Compound  Symmetry  Case  Functional  Remark  Result
Si(100)-(2×1) with every dimer capped by one OH and one H, the OH groups aligned on one side of the row  -  surface O atom (bonded to H, and to Si of the adsorbate; donating an H bond to O; 1.4 Å above the adsorbate-free surface's top heavy atom) beside reacted SiF2 (turned into F2HOSi (with OH from the slab, on Si)), coverage 0.85 per nm²  PBEsol ΔSCF on r2SCAN+rVV10 geometries  its lab check passed, but had no case like this; the surface is metastable, as it has a lower form; other products may be lower  core-level O 1s binding energy (from the vacuum level of the adsorbate-free surface, calibrated to one measured line) 536.69 eV
bare β-Ga2O3(010)  -  reaction Ga(SCH3)* + CH3SH(g) → Ga(SCH3)2* + H* (on O) at a top Ga atom (originally bonded to 3 O), 1.37 nm² cell  RPBE//r2SCAN+rVV10  not checked against measurements; a state may be metastable; the surface is metastable, as it has a lower form  reaction energy of the ligand's uptake -1.42 eV
amorphous Ga-Zn oxide (Ga:Zn = 1:2)  -  Ga atom (bonded to 4 O at 1.80 to 1.87 Å), defect-free, quenched sample 7  HSE06 on r2SCAN geometries  such values missed their lab check; a learned potential made the glass  quadrupole coupling C_Q of ⁷¹Ga 15.1 MHz
polar Pca2_1 HfO2(001) slab between the Ti faces of two TiN(111) electrodes shorted together  -  8 cation planes thick, rock-salt TiN strained to fit the film, abrupt single-domain model, polarization counted from cubic fluorite, with 1 O added for each outermost cation at its top interface, polarized away from the top interface, planes counted from the interface that the polarization points away from  r2SCAN+rVV10  not checked against measurements  density of states at the Fermi level in cation plane 1 0.023 per eV per cation; density of states at the Fermi level in cation plane 2 0.0013 per eV per cation; density of states at the Fermi level in cation plane 3 0.00012 per eV per cation; density of states at the Fermi level in cation plane 4 2.1e-05 per eV per cation; density of states at the Fermi level in cation plane 5 0.00012 per eV per cation; density of states at the Fermi level in cation plane 6 0.0015 per eV per cation
bare W(110)  -  F atom (bonded to 3 W of the surface) of reacted CF2 (split into CF (on W) and F (on W)), coverage 0.88 per nm²  r2SCAN+rVV10  other products may be lower  shortest bond length F-W (to the surface) 2.11 Å; longest bond length F-W (to the surface) 2.34 Å; height above the adsorbate-free surface's top heavy atom 1.5 Å
reaction Ru(acac)2(CO)2* + O* → Ru(acac)2(CO)* + CO2* on Ru(0001) precovered with 5.0 O per nm²  -  1.59 nm² cell, acac: acetylacetonate  harmonic transition-state theory on optB88-vdW//rev-vdW-DF2  the same calculation in rev-vdW-DF2 missed its lab check on clean surfaces' barriers; the barrier may be too low, as DFT didn't follow the whole path; DFT didn't follow the whole path; may be too fast, as any rise to the separated fragments isn't counted  log10 of the forward rate constant in s⁻¹ (200 °C, per site at unit coverages) -3.2; log10 of the forward rate constant in s⁻¹ (300 °C, per site at unit coverages) -0.4; log10 of the forward rate constant in s⁻¹ (400 °C, per site at unit coverages) 1.6
A-type La2O3  -  Ni on the La site (NiLa), charge -1, spin 1, about C3v symmetry, nucleus: Ni with 4 O at 2.00 to 2.03 Å, part of the defect and with the most spin  PBEsol on HSE06 geometries  transition-metal guests' couplings missed their lab check; the orbital term is left out, and may be large  axial ⁶¹Ni hyperfine coupling b (A∥ = a + 2b) 1.07 MHz
gaseous SiMe2(SMe)  -  name: (methanethiolato)dimethylsilicon  binary-encounter-Bethe (BEB) theory on G0W0 levels//ωB97X-D3(BJ)  not checked against measurements  electron energy at the peak of the ionization cross section 64 eV
Si,Ce co-doped antipolar orthorhombic Pbca Hf0.5Zr0.5O2 with 6.25% Si and 6.25% Ce on the cation sites  -  stress-free, one quasi-random Hf14Zr14Si2Ce2O64 cell  HSE06 on r2SCAN+rVV10 geometries  not checked against measurements  calculated band gap (counting any defect levels) 3.79 eV
CuCl(110)  -  reaction Cu* + Cl* + HBr(g) → Cu vacancy + CuBr(g) + HCl(g) at a top Cu atom (originally bonded to 3 Cl), 1.60 nm² cell  rev-vdW-DF2//r2SCAN+rVV10  r2SCAN+rVV10 missed its lab check on which materials etch; the whole slab distorted, so it may not be the real surface  overall reaction energy per atom removed 2.35 eV
Re  P63/mmc, no. 194  in shear on (10-10) along [-12-10], other stresses relaxed  r²SCAN  in r2SCAN the structure is unstable, or nearly so, even before it's strained  true shear stress (at 15.6% shear strain) 13.6 GPa; true shear stress (at 17.5% shear strain) 14.0 GPa; true shear stress (at 21% shear strain) 13.6 GPa
Sb_n cluster (n = 4) adsorbed on a 1T-phase PtSe2 monolayer  -  lowest flat-lying form  r2SCAN+rVV10  -  shortest Sb-Sb distance within the cluster 2.76 Å; shortest distance to a surface Se atom 2.96 Å; net Bader charge on the cluster 0.32 e; net Hirshfeld spin moment on the cluster 0.0 μB; adhesion energy against the free cluster frozen in this shape (positive if bound) 0.96 eV
gaseous CoMe(CO)2  -  name: dicarbonyl(methyl)cobalt  G0W0@ωB97X-D3(BJ)//ωB97X-D3(BJ)  not checked against measurements  binding energy of occupied level 7 (counted from the highest, with levels of like energy grouped) 10.1 eV; binding energy of occupied level 8 (counted from the highest, with levels of like energy grouped) 10.2 eV; binding energy of occupied level 9 (counted from the highest, with levels of like energy grouped) 10.5 eV; binding energy of occupied level 10 (counted from the highest, with levels of like energy grouped) 11.0 eV; binding energy of occupied level 11 (counted from the highest, with levels of like energy grouped) 12.7 eV; binding energy of occupied level 12 (counted from the highest, with levels of like energy grouped) 12.8 eV
amorphous oxide with a metal composition of In:Ga:Zn = 1:3:6  -  O atom (bonded to 2 In and 2 Zn; 3.31 Å from the defect) at an O vacancy holding one H (charge +1; as H on metal; the missing O was bonded to 3 In and 1 Zn; nearest metals In at 2.2 Å, In at 2.5 Å, Zn at 2.5 Å, In at 2.5 Å and In at 3.0 Å)  r²SCAN  not checked against measurements; a learned potential made the glass; without the cell's charged background, about 0.2 eV higher per unit of positive charge; with the core hole its sign may differ  initial-state O 1s binding-energy shift (relative to its element's mean in the defect-free film) 0.34 eV; initial-state O 1s binding-energy shift (relative to the same atom without the defect) 0.00 eV
O4SiZr  I41/amd, no. 141  vanadium on the Zr site  r2SCAN with HSE06 band edges  this method missed its lab check on levels  zero phonon line (electron capture at charge 0) 3.54 eV; relaxation energy (electron capture at charge 0) 1.21 eV; mean phonon energy (electron capture at charge 0) 66 meV; lower bound on the Huang Rhys factor (electron capture at charge 0) 18.2; classical barrier to nonradiative capture (electron capture at charge 0) 1.12 eV; emission width at 300 K (electron capture at charge 0) 0.72 eV
bare Mo(110)  -  one impact of a neutral 25 eV Cl atom, incident along the normal, aimed at a point 0.1 Å from the highest Mo atom, on a line that passes 0.10 Å from Mo at the top and 1.47 Å from Mo 2.1 Å below the top, slab at 0 K, depths below the host's highest atom, negative above it  r2SCAN molecular dynamics  one trajectory, not a mean  kinetic energy of the projectile (at 0.7 fs) 27.01 eV; kinetic energy of the projectile (at 5.9 fs) 28.06 eV; kinetic energy of the projectile (at 11 fs) 28.57 eV; kinetic energy of the projectile (at 16.2 fs) 19.21 eV; kinetic energy of the projectile (at 20.4 fs) 0.85 eV; kinetic energy of the projectile (at 28.6 fs) 8.06 eV
indium zinc oxide (amorphous, 2 In per 1 Zn)  -  O atom (bonded to 3 In and 1 Zn; 2.89 Å from the defect) at an O vacancy with one H 3.1 Å away (charge -1; as H on metal; the missing O was bonded to 3 In; the metals nearest to the vacant site are In at 1.5 Å, In at 2.1 Å, In at 2.4 Å, Zn at 2.4 Å and In at 3.6 Å)  HSE06 on r2SCAN geometries  such values missed their lab check; a learned potential made the glass; it may ionize in a larger cell; metals trap two of the electrons, and in HSE06 such forms are almost never as stable as charge +1; includes a lasting rearrangement of the glass  quadrupole coupling C_Q of ¹⁷O 2.97 MHz
indium gallium oxide (amorphous, 1 In per 1 Ga)  -  Ga atom (bonded to 4 O; 3.76 Å from the defect) at an O vacancy with one H 3.0 Å away (charge +1; as H on metal; the missing O was bonded to 2 In and 2 Ga; the metals nearest to the vacant site are In at 2.2 Å, Ga at 2.4 Å, Ga at 2.4 Å, In at 2.8 Å and Ga at 3.4 Å)  HSE06 on r2SCAN geometries  such values missed their lab check; a learned potential made the glass; the sign means little, as η is near 1  quadrupole coupling C_Q of ⁷¹Ga 27.5 MHz
a-SiO2 (1.4 free OH nm⁻²)  -  etch step (*O)SiF3 + H2O(g) → *OH + SiF3(OH)(g) (H2O breaking the last Si-O back bond; once the site has reacted with 2 HF), at the Si that starts bonded to F at 1.56, F at 1.57, F at 1.58 and O at 1.59 Å, whose 1.59 Å bond breaks, 1.45 nm² cell  transition-state theory on HSE06-D3(BJ)//r2SCAN+rVV10  r2SCAN+rVV10 missed its lab check on barriers; a higher saddle may lie on the way; one patch of a glass that a learned potential made; one site of one small amorphous model; the surface is metastable, as it has a lower form  log10 of the rate of crossing the barrier in s⁻¹ (from the gas at 1 Torr, per free site, 25 °C) -7.3; log10 of the rate of crossing the barrier in s⁻¹ (from the gas at 1 Torr, per free site, 250 °C) -3.6; log10 of the rate of crossing the barrier in s⁻¹ (from the gas at 1 Torr, per free site, 600 °C) -1.6; log10 of the rate constant of crossing the barrier in s⁻¹ (from the adsorbed state, 25 °C) -4.8; log10 of the rate constant of crossing the barrier in s⁻¹ (from the adsorbed state, 250 °C) 2.2; log10 of the rate constant of crossing the barrier in s⁻¹ (from the adsorbed state, 600 °C) 5.9
reaction Si2H6* → 2 SiH3* on Si-terminated tetragonal WSi2(112) precovered with 9.6 CO per nm²  -  1.24 nm² cell  harmonic transition-state theory on RPBE//rev-vdW-DF2  the surface itself rearranges; the layer rearranges into a lower form than its reference; an adsorbed state may be short-lived; the layer has a lower arrangement that the search missed; the saddle has no imaginary mode on a rigid slab; counts from the reactant's rearranged layer; the top may be too high, as its layer is in a higher form than the reactant's; the search may have missed a lower arrangement of the layer; may include a further rebuilding of the surface; the layer is metastable; DFT didn't follow the whole path; the reactant is unbound in this method, so this means little  log10 of the forward rate constant in s⁻¹ (200 °C) -13.0; log10 of the forward rate constant in s⁻¹ (300 °C) -8.8; log10 of the forward rate constant in s⁻¹ (400 °C) -5.9
the gas-phase ligand exchange Mo(C2H5)Cl3 + Zn(C2H5)2 → Mo(C2H5)2Cl2 + Zn(C2H5)Cl  -  -  ωB97X-D3(BJ)  -  Mo-Cl distance (reacting bond in the first reactant) 2.24 Å; Mo-Cl Mayer bond order (reacting bond in the first reactant) 1.08; Hirshfeld charge on the Mo in the first reactant 0.61 e; Zn-C distance (reacting bond in the second reactant) 1.96 Å; Zn-C Mayer bond order (reacting bond in the second reactant) 0.97; Hirshfeld charge on the Zn in the second reactant 0.48 e
H3PO4-mediated Sc–O bond scission in the Sc2O3 model cluster Sc(OH)F(H2O)-OSc(OH)2(H2O) in water  -  3 further explicit waters, etchant at 1 mol/L, a path on which the metal first binds the new group  ωB97M-V/C-PCM//B3LYP-D4  this method missed its lab check; includes the metal's uptake of water; the metal may hold too few waters; forms with a further bridge, which can be much lower, were left out  Gibbs energy of the product complex relative to the separated reactants (25 °C) -127.4 kJ/mol
indium gallium oxide (amorphous, 3 In per 1 Ga)  -  O atom (bonded to 2 In and 1 Ga at 1.88 to 2.14 Å), defect-free, quenched sample 6  HSE06 on r2SCAN geometries  such values missed their lab check; a learned potential made the glass  quadrupole coupling C_Q of ¹⁷O 4.91 MHz
rock salt MgO  -  interstitial C (C(i)), charge +4, no free-carrier scattering  r2SCAN + T-matrix and Boltzmann transport  this method missed its lab check on dopants that give free carriers; the defect's scattering is probably a little low  threshold defect concentration (lowering the lattice thermal conductivity at 300 K by 10%) 1.4e+19 cm⁻³; threshold defect concentration (lowering the lattice thermal conductivity at 300 K by 50%) 1.8e+20 cm⁻³
ZB AsGa  -  C–vacancy complex (CAs–VGa), net spin 2 μB at charge -2 and 1 μB at charge -3  HISS  the pair isn't bound at some charges; such values missed their lab check  relaxation energy (charge -2, from the geometry of charge -3) 0.23 eV; Huang Rhys factor (charge -2, from the geometry of charge -3) 18; effective phonon energy (charge -2, along the -2/-3 configuration coordinate) 12 meV; relaxation energy (charge -3, from the geometry of charge -2) 0.37 eV; Huang Rhys factor (charge -3, from the geometry of charge -2) 26; effective phonon energy (charge -3, along the -2/-3 configuration coordinate) 14 meV
indium zinc oxide (amorphous, 5 In per 1 Zn)  -  O atom (neighbours In at 2.10 Å (which has 5 O), In at 2.11 Å (6 O), In at 2.15 Å (5 O)), defect-free, quenched sample 7, 1 eV broadening, energy scale calibrated to ZnO's measured peak  r2SCAN with a full core hole  such values missed their lab check; a learned potential made the glass  onset of the O K-edge absorption (where the cross-section reaches 0.25 Mb) 531.09 eV; centroid of the O K-edge absorption (over 528 to 548 eV) 538.31 eV; peak energy of the O K-edge absorption (1st of 3 peaks) 532.9 eV; peak energy of the O K-edge absorption (2nd of 3 peaks) 537.5 eV; peak energy of the O K-edge absorption (3rd of 3 peaks) 544.0 eV
Si vacancy near the Al2O3/4H-SiC(0001) interface  -  0.8 Å into the 4H-SiC from interface 1, the Si face, (0001), of 4H-SiC against Al2O3, at a site bonded to 3 C + 1 O  HSE06  one site in one model; the defect moves or rebonds away from this site; this method missed its lab check  isotropic Si-29 hyperfine coupling of the atom with the most spin (charge state +1) -646.5 MHz
amorphous oxide with a metal composition of In:Ga:Zn = 1:2:1  -  O atom (of those within 4 Å) whose 1s level changes most at an O vacancy holding one H (charge -1; with two electrons trapped on metals)  HSE06 ΔSCF on r2SCAN geometries  not checked against measurements; a learned potential made the glass; some sites may ionize in a larger cell; some sites aren't minima in HSE06; some sites include a lasting rearrangement of the glass; most sites are probably less stable than at charge +1  scatter (1σ) of the core-level O 1s binding-energy shift (over 28 sites) 0.43 eV
amorphous In-Zn oxide (In:Zn = 1:5)  -  Zn atom (bonded to 4 O; 3.58 Å from the defect) at an O vacancy holding one H (charge -1; as H on metal; the missing O was bonded to 2 In and 1 Zn; nearest metals In at 1.7 Å, Zn at 1.8 Å, In at 2.6 Å, Zn at 2.8 Å and In at 3.0 Å)  LAK on r2SCAN geometries  such values missed their lab check; a learned potential made the glass; it may ionize in a larger cell; metals trap two of the electrons, and in HSE06 such forms are almost never as stable as charge +1  quadrupole coupling C_Q of ⁶⁷Zn 9.0 MHz
O at the Σ3 (112)[1-10] symmetric tilt grain boundary in bcc Ta  -  one solute atom per 0.80 nm²  PBEsol  only its sign in r2SCAN was checked against measurements  Rice-Wang change in the work of separation per solute atom (negative if embrittling) (solute left where the cleavage finds it) -0.76 eV
diamond-cubic Ge  -  P–vacancy complex (PGe–VGe), at the measured lattice, charge -3, C3v symmetry  HSE06  -  mean distance from P to 3 Ge neighbours (for the defect's P, 64-site cell, one k-point) 2.384 Å
gas-phase dissociative electron attachment e⁻ + BMe2(OSiMe3) → BMe2⁻ + OSiMe3  -  -  CCSD(T)//ωB97X-D3(BJ)  not checked against measurements  thermochemical threshold energy at 0 K 6.34 eV